With DFT-r2SCAN, we obtain for LaY2P3 (P-3m1) an Im ε_inter at ħω = 0.5 eV of 0.50, an Im ε_inter at ħω = 0.75 eV of 6.9, an Im ε_inter at ħω = 1 eV of 9.9, an Im ε_inter at ħω = 1.25 eV of 9.6, an Im ε_inter at ħω = 1.5 eV of 9.5 and an Im ε_inter at ħω = 2 eV of 9.3.